Calculated properties

At the HSE06@PBE level, a 2D sheet of Tl2Se (thallium(I) selenide) shows an ionization energy of 4.60 eV.
At the revPBE+D3(BJ) level, a sheet of In2GaAlSe6 (+3% biaxial strain in its plane) shows an ionization energy of 5.63 eV.
At the PBEsol level, a sheet of GeSSe (on the lattice of SnSSe) (remark: doubtful) shows an ionization energy of 6.67 eV.
At the HSE06@PBE level, a 2D sheet of BiNbS2Se2 (remark: doubtful: the step to a band edge, which was taken from another method's bands, may not hold here) shows an ionization energy of 5.52 eV.